First-principles data

formula & symmetry & case & theory & calculated band gap E$_{g}$ [eV] & observed \\
\hline
CdSn$_{0.1}$Si$_{0.9}$P$_{2}$ & I-42d, #122 & randomly substituted solid solution & hybrid DFT (HSE06) & 1.96 & - \\
Cu2CdSn0.083Ge0.917Se4 & I-42m & random alloy & hybrid DFT (HSE06) & 0.85 & - \\
RbSbS2 & P-1 & - & r2SCAN+rVV10 & 2.14 & - \\
barium metasilicate (BaSiO$_{3}$) & P2$_{1}$2$_{1}$2$_{1}$, #19 & - & DFT (r2SCAN) & 5.36 & - \\
AlAs$_{0.969}$N$_{0.031}$ & F-43m, #216 & randomly substituted solid solution & hybrid DFT (HSE06) & 2.02 & - \\
Ba$_{2}$O$_{3}$Zn & C2/c, #15 & - & DFT (r2SCAN) & 3.44 & - \\
CuIn0.25Ga0.75Se2 & I-42d & random alloy & hybrid DFT (HSE06) & 1.18 & undoped CuIn0.25Ga0.75Se2 (alloy, chalcopyrite, I-42d): band gap = 1.46 eV \\
BaMo$_{0.25}$Zr$_{0.75}$O$_{3}$ & Pm-3m, #221 & randomly substituted solid solution & hybrid DFT (HSE06) & 1.25 & - \\
ordered Mg$_{0.75}$Zn$_{0.25}$O & P-43m, #215 & - & DFT (r2SCAN) & 3.37 & - \\
(Ag$_{0.875}$Cu$_{0.125}$)$_{2}$CdSiS$_{4}$ & Pmn2$_{1}$, #31 & randomly substituted solid solution & hybrid DFT (HSE06) & 2.21 & - \\
InGaSe (75% In) & P-6m2, #187 & randomly substituted solid solution & hybrid DFT (HSE06) & 1.29 & - \\
Ca$_{2}$CuGe$_{2}$ & C2/m, #12 & - & DFT (r2SCAN) & 0.00 & - \\